- hexagonal TiSrSi₃O₉ (P6̄c2): DFT (r2SCAN) calculated smallest valence-to-conduction band separation at the same k-point 3.71 eV
- trigonal IrTb₂Ba₃O₉ (P3̄m1): DFT (r2SCAN) (remark: 4f levels left out) calculated smallest valence-to-conduction band separation at the same k-point 0.94 eV, calculated E_gap with SO coupling 0.74 eV
- NpCm2N4 (Pbam): DFT (r2SCAN) calculated smallest valence-to-conduction band separation at the same k-point 0.53 eV
- triclinic LaBO₃ (P1̄): hybrid DFT (HSE06) calculated smallest valence-to-conduction band separation at the same k-point 6.83 eV, calculated E_gap with SO coupling 6.83 eV
- monoclinic CdPbSrO₄ (P2/m): DFT (r2SCAN) calculated smallest valence-to-conduction band separation at the same k-point 1.54 eV, calculated E_gap with SO coupling 1.33 eV
- EuH2P2O7 (C2/c): hybrid DFT (HSE06) calculated smallest valence-to-conduction band separation at the same k-point 2.97 eV
- trigonal PuAgTlCl₆ (P3̄1c): hybrid DFT (HSE06) calculated smallest valence-to-conduction band separation at the same k-point 1.53 eV
- C14H12CoN4 (C2/c): hybrid DFT (HSE06) calculated smallest valence-to-conduction band separation at the same k-point 3.77 eV